DFT results

1. tetragonal ScCoNiB<sub>2</sub> (space group #119): r2SCAN volume 10.0 Å³/atom
2. cubic ordered In<sub>0.75</sub>Ga<sub>0.25</sub>Bi (space group #215): PET-MAD-S 1.6 (machine-learned potential) (remark: metallic, and in good metals electrons carry most of the heat; the lattice part leaves out scattering by electrons, so may be too high) Tr(κ<sub>L</sub>)/3 at 300 K 8.064 W/(m·K), κ<sub>l</sub>,avg (300 K, no isotope scattering) 8.072 W/(m·K)